Simulation summary

Formula  Space group  Functional  Result
trigonal CdLiSBr  P3m1  r2SCAN+rVV10 shifted to the HSE06 gap  onset of direct absorption at 1 per μm 2.98 eV; calculated onset above band gap 0.02 eV; onset of direct absorption at 10 per μm 3.83 eV; direct absorption at 589 nm 0.00 per μm; efficiency of an ideal solar cell 0.5 μm thick by direct absorption 4.7 %
TiNb3V  P21/m  r2SCAN  field gradient Vzz (Ti) 0.33 ×10²¹ V/m²; field gradient's asymmetry (Ti) 0.98; quadrupole coupling size (Ti) 1.98 MHz; highest NQR line (Ti) 0.380 MHz; field gradient Vzz (V) 0.59 ×10²¹ V/m²; field gradient's asymmetry (V) 0.98
RhSi3P3  P21  r2SCAN  bulk over shear modulus 1.43; longitudinal sound speed 7.97 km/s; transverse sound speed 4.79 km/s; mean sound speed 5.30 km/s; Debye temperature 619 K; minimum lattice thermal conductivity 1.5 W/(m K)
orthorhombic PtNiFe$_4$  Pmmm  r2SCAN with spin–orbit coupling  magnetic anisotropy constant 2.59 MJ/m³; magnetic anisotropy energy 0.24 meV per magnetic atom; magnetic anisotropy field 3.2 T; magnetic hardness parameter 0.89; bound on the energy product 809 kJ/m³; spin magnetisation 2.02 T
monoclinic LuSeO$_3$F  P2$_1$/c  r2SCAN  field gradient Vzz (F) 4.32 ×10²¹ V/m²; field gradient's asymmetry (F) 0.53
ZrNiSi3  Cmmm  r2SCAN  volume 14.9 Å³ per atom
BiPd2F11  I4/mcm  HSE06  calculated least direct gap 2.92 eV; calculated band gap with spin-orbit coupling 2.70 eV; calculated least direct gap with spin-orbit coupling 2.84 eV
monoclinic Na$_2$NbO$_6$As  C2/c  r2SCAN  electrons per atom (filled shells, Nb 4d) 2.6; band centre from the valence band top (filled shells, Nb 4d) -3.21 eV; electrons per atom (filled shells, As 4s) 0.5; band centre from the valence band top (filled shells, As 4s) -8.15 eV; electrons per atom (filled shells, As 4p) 1.2; band centre from the valence band top (filled shells, As 4p) -4.41 eV
Ag2Co3F8  C2/m  r2SCAN+U shifted to the HSE06 gap  refractive index at long wavelengths 1.60; electronic permittivity 2.55; refractive index at 589 nm 1.62; birefringence at long wavelengths 0.030; birefringence at 589 nm 0.032; Abbe number 40
monoclinic ordered Cd$_{0.5}$Zn$_{0.5}$O  Cm  r2SCAN  volume 12.6 Å³ per atom
tetragonal Ir$_3$MnZr$_4$  I4/mmm  r2SCAN  mean Bader basin volume (Zr) 13.4 Å³; mean Bader basin volume (Mn) 15.6 Å³; mean Bader basin volume (Ir) 25.1 Å³
monoclinic WLa$_2$O$_6$  C2/c  r2SCAN  nearest neighbours (W–O) 1.80 Å; nearest neighbours (La–O) 2.32 Å